First-principles data

Q: What does PBE give for the (110) surface of PdNiAu2 (space group P4/mmm) (8.3 Å film)?
A: The mean distance to the nearest neighbour is 2.668 Å, the distance between the film's outermost nuclei is 6.196 Å and the shortest distance between two atoms is 2.583 Å.

Task: estimate the r2SCAN result for As1 K1 Na2 O4(100) (space group I-42m, No. 121) (slab thickness = 8.6 Å).
Answer: calculated band gap 3.87 eV

Q: What does PBEsol give for Mg replacing Ti in C2 Ti1 Zr1 (space group R-3m, No. 166) (1 in every 7 substituted)?
A: The substitution energy is 4.63 eV.

Task: estimate the WC result for a neutral W vacancy in WO3 (space group P4/mmm) (under +2% of biaxial strain in the (001) plane, 32-atom cell, O-rich) (remark: doubtful: it includes the strain energy of another functional's geometry).
Answer: formation energy 8.50 eV

Task: estimate the PBE result for Cu3 Zn2(001) (space group Immm, No. 71) (slab thickness = 20.0 Å).
Answer: mean distance to the nearest neighbour 2.577 Å, distance between the film's outermost nuclei 18.43 Å and shortest distance between two atoms 2.509 Å

Task: estimate the PBE result for Ge1 Sb1 Ti1(100) (space group P4/nmm, No. 129) (slab thickness = 9.2 Å).
Answer: work function 4.21 eV

Q: What does PBE give for AuCrS2 (space group R-3m)?
A: The formation energy is -0.52 eV/atom.

Task: estimate the PBE result for B1 lead sulfide(001) (slab thickness = 9.0 Å).
Answer: electron affinity 3.44 eV
In experiments on PbS (Fm-3m), the electron affinity is 4.6 eV (300 K).